Ge:Ga ([Ga] = 10^20.07 cm⁻³) grown at 850 °C | VASP (PBEsol) (remark: an upper limit) | compensating charge density (log10 of the value in cm⁻³) 12
CsCl-type TlI (Pm-3m), (110) surface | r²SCAN+rVV10 | ionization potential (semilocal DFT) 5.69 eV | electron affinity (semilocal DFT) 3.81 eV; vs expt.: TlI (Cmcm): ionisation energy = 5.6 eV (photoelectric emission), electron affinity = 3 eV (p-type)
intermetallic TiCu2 (P6/mmm) | r²SCAN | formation energy per atom 0.37 eV per atom
palladium phosphide (Pd6P) (P4/mmm), (001) surface | r²SCAN | work function 5.29 eV